Simulation summary

Formula & Case & Functional & Remark & log10 surface reaction rate constant (s⁻¹, from the adsorbed state, 100 °C) & log10 surface reaction rate constant (s⁻¹, from the adsorbed state, 200 °C) & log10 surface reaction rate constant (s⁻¹, from the adsorbed state, 300 °C) & log10 surface reaction rate constant (s⁻¹, from the adsorbed state, 400 °C) \\
\hline
(101) face of α-cristobalite (SiO$_{2}$) bearing 4.9 single silanols (≡Si–OH) per square nanometre & reaction O-SiH3* + tBuOH → O-SiH2(OtBu)* + H2 (co-reactant's ligand exchange; following O-H* + SiH3(NiPr2) → O-SiH3* + HNiPr2; the grafted Si is bonded to one O of the surface), 1.63 nm² cell & transition-state theory on r²SCAN+rVV10 & this method missed its lab check on barriers; a higher saddle may lie on the way & -7.4 & -3.5 & -1.0 & 0.8 \\